We ran r2SCAN+SOC on MgPd2Zn [Pm-3m] and found that its formation energy is -0.7 eV/atom.
When TaAl2 [Fddd] is calculated with OFR2 (remark: doubtful: it includes the strain energy of another functional's geometry), the formation energy is -0.1 eV/atom.
When SnGe$_3$C$_2$ [P3m1] is calculated with RPA@r2SCAN, the formation energy is 0.6 eV/atom.
When WVS₄ [Cm] is calculated with DFT (LDA) (remark: doubtful: it includes the strain energy of another functional's geometry), the formation energy is -1.0 eV/atom.
We ran DFT-HSE06 on Ca$_2$Pd$_2$Zn [Immm] and found that its formation energy is -0.8 eV/atom.
When C$_{22}$H$_{32}$S$_4$ [P$\bar{1}$] is calculated with r2SCAN+D3(BJ), the formation energy is -0.1 eV/atom.
We ran DFT-PBEsol on Ti$_3$Co$_4$Cu [R$\bar{3}$m] and found that its formation energy is -0.4 eV/atom.
When RbCrSe$_2$ [C2/c] is calculated with DFT-r2SCAN (remark: doubtful: it includes the strain energy of another functional's geometry), the formation energy is -0.9 eV/atom.
When Ti$_4$Ga$_2$GeC [P$\bar{3}$m1] is calculated with DFT-r2SCAN, the formation energy is -0.6 eV/atom.
We ran r2SCAN+rVV10 on InSeCl$_7$ [P1] (remark: doubtful: it includes the strain energy of another functional's geometry) and found that its formation energy is -0.9 eV/atom.
When Ag$_2$ZnSnSe$_3$Te [Cm] is calculated with MACE-MPA-0+D3(BJ) (machine-learned potential), the formation energy is -0.3 eV/atom.
When BaCaHf2O6 [P4/mmm] is calculated with DFT-PBEsol, the formation energy is -3.4 eV/atom.
We ran SCAN on BaY2N2 [I4/mmm] (remark: doubtful: it includes the strain energy of another functional's geometry) and found that its formation energy is -1.3 eV/atom.
We ran r2SCAN+rVV10 on Ni$_4$ZnGaN$_2$ [P$\bar{6}$m2] and found that its formation energy is 0.1 eV/atom.
When WZrTe$_4$ [Cmm2] is calculated with DFT-HSE06 (remark: doubtful: it includes the strain energy of another functional's geometry), the formation energy is -0.4 eV/atom.
We ran SevenNet-0 (machine-learned potential) on Nb$_3$V [Cmcm] and found that its formation energy is 0.1 eV/atom.
We ran DFT-r2SCAN on Mg3Zn4Se7 [R3m] and found that its formation energy is -1.1 eV/atom.
When Ba2Ca4TiO8 [I4/mmm] is calculated with DFT-PBEsol, the formation energy is -2.9 eV/atom.
We ran DFT-HSE06 on InAl$_3$Sb$_2$As$_2$ [R3m] (remark: doubtful: it includes the strain energy of another functional's geometry) and found that its formation energy is -0.4 eV/atom.
When Ag$_2$B$_2$S$_3$Se [P1] (P1-ordered, unlike-pair fraction 40%) is calculated with DFT-r2SCAN, the formation energy is -0.3 eV/atom.
When Na2MnSnTe4 [P-4] is calculated with vdW-DF-cx (remark: doubtful: it includes the strain energy of another functional's geometry), the formation energy is -0.4 eV/atom.
We ran DFT (LDA) on MoO2 [Pbcn] (remark: doubtful: it includes the strain energy of another functional's geometry) and found that its formation energy is -2.3 eV/atom. Experiment gives MoO2 (P21/c) a formation enthalpy of -588.9 kJ/mol (298 K).
When Sc$_2$PdCu [P4/mmm] is calculated with MS-PBEl, the formation energy is -0.6 eV/atom.
We ran DFT-r2SCAN on Na$_2$CaSiSe$_4$ [I$\bar{4}$2m] and found that its formation energy is -1.3 eV/atom.